compound & symmetry & case & theory & result \\
\hline
CsRb2CrF7 & P4/mbm & - & PBE+U & formation energy -2.97 eV atom⁻¹ \\
ordered Ge0.5Si2.5N4 & Pm & [001] axis strained by +2.4%, remaining dimensions unchanged & MACE-MPA-0 (machine-learned potential) & energy relative to the unstrained structure 7.650 meV atom⁻¹; longitudinal stress in uniaxial tension (+) or compression (−) 9.242 GPa \\
CeHfN2 & P4/mmm & - & GGA-PBEsol & density 10.74 g/cc; average nearest-neighbor distance 2.369 Å; lattice parameter along the a axis 3.363 Å; lattice parameter c 4.738 Å; ⟨dNN⟩ (Ce site, 6-fold coordination) 2.375 Å \\
Mn2Ir3Au3 & P-4m2 & - & GGA-PBEsol & density 17.86 g/cc; average nearest-neighbor distance 2.717 Å; lattice parameter along the a axis 3.901 Å; lattice parameter c 7.805 Å; ⟨dNN⟩ (Ir site, 12-fold coordination) 2.750 Å \\
ordered Hf0.25Zr0.75O2 & Pmm2 & - & vdW-DF-cx & CBM effective mass 0.82 m_e \\
Fe5Co3 & C2/m & ε_biax = +2.4% in the (001) plane & MACE-MPA-0 (machine-learned potential) & energy relative to the unstrained structure 14.06 meV atom⁻¹; ⟨σ∥⟩ (tension positive) 7.770 GPa \\
Na2CuF4 & P21/c & - & GGA-PBE & largest atomic spin magnetic moment 0.709 Bohr magnetons \\
cesium hexafluorostannate & Fm-3m & - & r²SCAN+D3(BJ)-ATM & ε(0) 5.4 \\